First-principles data

compound  space group  functional  remark  energy of mixing from Ba2BiSbO6 and Ba2AsSbO6 in the P4/mmm structure [meV/atom]
Ba4BiAsSb2O12  I4/mmm  DFT-PBEsol  doubtful: the cell and its end members may not have kept one structure  -39.10